Calculations on B8P4Br6 [P-1, No. 2] with r2SCAN+rVV10 yield an electron effective mass me* at 10° to [01−1] of 1.3 m_0, an electron effective mass me* at 4° to [011] of 4.7 m_0 and an electron mass in a direction 4° away from the perpendicular to the b–c plane of 31 m_0. With r2SCAN+U, we obtain for Mn5O8 [R-3m, No. 166] a me* (∥ ab) of 1.7 m_0 and an electron m* (∥ c) of 2.1 m_0. Calculations on Cs2Cu2P6O18·8H2O [P-1, No. 2] with r²SCAN yield an electron effective mass along a of 3.7 m_0. With r2SCAN+rVV10, we obtain for K3Au3Sb2 [R-3m] a me* (∥ ab) of 0.15 m_0 and an electron m* (∥ c) of 4.6 m_0. Calculations on C13H10ClN3O3 [P-1, No. 2] with r2SCAN+rVV10 yield a conduction-band effective mass 20° off the ac-plane normal of 4.8 m_0, an electron effective mass me* at 32° to [101] of 6.3 m_0 and an electron effective mass me* at 16° to [11−1] of 9.8 m_0. Calculations on gallium borate (GaBO3) [Pnma, No. 62] with r²SCAN yield a conduction-band effective mass along b of 0.44 m_0, an electron m* (∥ c) of 0.50 m_0 and an electron effective mass along a of 0.69 m_0. Calculations on VTiRb2S4 [Fddd, No. 70] with r2SCAN+rVV10 yield an electron effective mass along a of 1.2 m_0, a conduction-band effective mass along b of 2.5 m_0 and an electron m* (∥ c) of 11 m_0. With r²SCAN, we obtain for CaSr3O4 [Cmmm, No. 65] a conduction-band effective mass along b of 0.50 m_0, an electron m* (∥ c) of 0.60 m_0 and an electron effective mass along a of 0.61 m_0. With r²SCAN, we obtain for MgAgCs2F6 [P4/mmm, No. 123] a me* (∥ ab) of 0.45 m_0. Calculations on C12H16ClN [P21] with r2SCAN+rVV10 yield an electron effective mass along a of 4.9 m_0 and a conduction-band effective mass along b of 18 m_0. With r2SCAN+rVV10, we obtain for ZrLiRbSe3 [P2_1/m, No. 11] a conduction-band effective mass along b of 0.35 m_0 and an electron effective mass along a of 2.7 m_0. Calculations on C14H13NO4S [P2_1, No. 4] with r2SCAN+rVV10 yield a conduction-band effective mass along b of 1.4 m_0 and an electron effective mass along a of 5.2 m_0.